First-principles data

HSE06+D3(BJ) predicts that a Se vacancy near the interface of amorphous HfO2 on monolayer WSe2 (1.6 Å into the monolayer WSe2 from interface 2, at a site bonded to 3 W) (remark: one site in one model; this method missed its lab check) has a transition level above valence band of monolayer WSe2 (0/-1) of 1.20 eV, a transition level below conduction band of monolayer WSe2 (0/-1) of 0.55 eV, a transition level above valence band of amorphous HfO2 (0/-1) of 3.49 eV, a transition level below conduction band of amorphous HfO2 (0/-1) of 2.06 eV, a transition level above valence band of monolayer WSe2 (-1/-2) of 1.73 eV and a transition level below conduction band of monolayer WSe2 (-1/-2) of 0.02 eV.
optB88-vdW//rev-vdW-DF2 gives decomposition of adsorbed HCOOH to adsorbed HCO and adsorbed OH on Mo(110) with 10.7 preadsorbed O atoms per nm² (1.12 nm² cell) (remark: not checked against measurements; the layer rearranges into a lower form than its reference; the layer has a lower arrangement that the search missed) a reaction energy (each species adsorbed separately) of -1.40 eV.
harmonic transition-state theory on RPBE//rev-vdW-DF2 predicts that the bond-breaking step that turns adsorbed CH3F into adsorbed CH3 plus fluorine adatom on Al/Ir-terminated IrAl(110) has a log10 of the forward rate constant in s⁻¹ (200 °C) of 3.5, a log10 of the forward rate constant in s⁻¹ (300 °C) of 5.2, a log10 of the forward rate constant in s⁻¹ (400 °C) of 6.4, a log10 of the backward rate constant in s⁻¹ (300 °C, per site at unit coverages) of -3.6 and a log10 of the reaction probability per collision from the gas (300 °C) of -10.9.
r²SCAN-D4//ωB97X-D3(BJ) predicts that gaseous Se(OH)(OEt) (name: ethoxo(hydroxo)selenium) (remark: not checked against measurements) has a vertical ionization energy of 8.59 eV, an adiabatic ionization energy of 8.14 eV, an adiabatic electron affinity of 0.95 eV and an anion vertical detachment energy of 2.48 eV.
a collision-limit estimate on PBE0-D3(BJ) with Lindemann falloff gives the gas-phase reaction Co(tmeda)Cl2 → Co(tmeda)Cl + Cl (tmeda: tetramethylethylenediamine) (remark: not checked against measurements) a log10 of an upper bound on the rate constant in s⁻¹ (300 °C, in 100 Pa of N2) of -21.4.
HSE06 on r²SCAN geometries predicts that a Zn atom (bonded to 3 O; to 4 O without the defect; 1.56 Å from the defect) at an O vacancy (charge 0; the missing O was bonded to 3 In and 1 Zn; nearest metals Zn at 1.6 Å, In at 1.6 Å, In at 2.3 Å, In at 2.5 Å and Ga at 3.6 Å) in a-InGaZnO4 (remark: such values missed their lab check; a learned potential made the glass) has a quadrupole coupling C_Q of ⁶⁷Zn of -17.8 MHz.
r²SCAN+rVV10 predicts that Ti(OiPr)4 adsorbed on fluorinated monoclinic HfO2(-111), with 18.3 F per nm² (coverage 0.57 per nm², intact) (remark: the surface is metastable, as it has a lower form; a bond of the surface opens) has a deformation energy of the surface of 1.95 eV, a deformation energy of the adsorbate of 0.84 eV, an interaction energy of the deformed adsorbate and surface of -5.48 eV and a nonlocal dispersion term of the adsorption energy of -1.22 eV.
a mean-field microkinetic model on RPBE//rev-vdW-DF2 (worse than guessing on published processes) gives thermal ALD of Mo3Si on Si-terminated Mo3Si(110) from MoO2Cl2, then Si2Cl6, then H2 (doses: 10 Pa for 2 s then 100 Pa for 10 s then 100 Pa for 10 s, with 5 s purges) (remark: this model missed its lab check; some by-products' volatility is assumed; saturation is unsure, as dense layers rebuild the surface; no growth of Mo3Si, with solid SiO2 favoured; that may be false, as this functional puts deposition too far uphill) a net Mo growth per cycle (100 °C) of 0.00 atoms/nm², a net Si growth per cycle (100 °C) of 0.00 atoms/nm², a net Mo growth per cycle (200 °C) of 0.00 atoms/nm² and a net Si growth per cycle (200 °C) of 0.00 atoms/nm².
rev-vdW-DF2 with HSE06 band edges predicts that Sb on S's site in 3R-MoS2 in R3m (on the 3a site with 3 Mo neighbours at a mean 2.40 Å, with the pure elements as reservoirs) (remark: not converged with the cell's size; not checked against measurements) has a formation energy with Fermi level in mid gap of 1.90 eV and a most stable charge with Fermi level in mid gap of -1 e.
ωB97M-V//PBE0-D3(BJ) gives the gas-phase reaction BH2Br → BH + HBr (remark: not checked against measurements; the saddle lies below the separated products) an activation enthalpy at 298 K (one step) of 418.3 kJ/mol, a Gibbs energy of activation at 298 K and 1 bar (one step) of 410 kJ/mol, a Gibbs energy of activation at 500 K and 1 bar (one step) of 404 kJ/mol and a Gibbs energy of activation at 700 K and 1 bar (one step) of 398 kJ/mol.
HSE06 predicts that La2Ni2Zn in Immm (r2SCAN structure, axes a < b < c) has a ballistic conductance per area (across the (111) plane) of 0.447 ×10¹⁵ S/m².
PBEsol (partly with r²SCAN force constants) + T-matrix gives substitutional Pb in Si (neutral) (remark: not checked against measurements) a resonant phonon-scattering frequency of 1.8 THz.
optB88-vdW//rev-vdW-DF2 gives the reaction Ru(C2H5)Cp(CO)2* + O* → Ru(CH3CH)Cp(CO)2* + OH* on Ru(10-15) (remark: the same calculation in rev-vdW-DF2 missed its lab check) an activation barrier from the separately adsorbed reactants of 2.43 eV.
ωB97M-V//ωB97X-D3(BJ) predicts that the gas-phase dissociation RhCp(CO)(N2)⁺ → RhCp(N2)⁺ + CO (remark: not checked against measurements; far from the other functionals) has a dissociation energy at 0 K of 1.54 eV.
r²SCAN+rVV10 gives a free-standing (011) film of 10 cation layers cut from monoclinic (P21/c) ZrO2 (bare) (remark: not checked against measurements; the k-mesh can miss a band edge) an ionisation energy (mean of both faces) of 6.29 eV, an electron affinity (mean of both faces) of 2.11 eV and a computed band gap (counting any surface states) of 4.2 eV.
CCSD(T)//ωB97X-D3(BJ) gives the gas-phase dissociative ionization e⁻ + BHMeCl → BMeCl⁺ + H + 2 e⁻ (remark: not checked against measurements) a thermochemical threshold energy at 0 K of 11.12 eV.